C2F6Se (space group P21/m); HSE06+D3; D$_{calc}$: 2.671 g/cm³; mean nearest-neighbour (NN) spacing: 1.482 Å; lattice angle β of the conventional cell: 99.68 degrees; shortest C–X distance (X in the first shell): 1.336 Å; longest C–X distance (X = first-shell neighbor): 1.484 Å
tetragonal CdLa$_2$O$_2$PdSb$_2$ (space group P$\bar{4}$m2); r2SCAN; D$_{calc}$: 7.244 g/cm³; mean nearest-neighbour (NN) spacing: 2.604 Å; unit cell dimension a: 4.159 Å; c-axis lattice parameter: 10.23 Å; average distance from the Cd site to its 8 nearest neighbors: 2.878 Å